Simulation summary

* HCOO adsorbed on Mo(321) already carrying 2.7 CH2CHCH2 adsorbates per square nanometre, in-plane cell area 1.11 nm²: optB88-vdW//rev-vdW-DF2 (remark: the same calculation in rev-vdW-DF2 missed its lab check on clean surfaces) reaction energy to form it from the gases H2O, CH4 and H2 -0.37 eV, shift in adsorption energy vs. the clean surface (positive if weaker) 0.22 eV
* F occupying the oxygen site in amorphous 1:3:2 In-Ga-Zn oxide, mean over sites, EF = E_CBM, vs. ½F2 and ½O2: DFT-r2SCAN (remark: a learned potential made the glass; not checked against measurements) defect formation energy E^f[X^q] for q = +1 -0.57 eV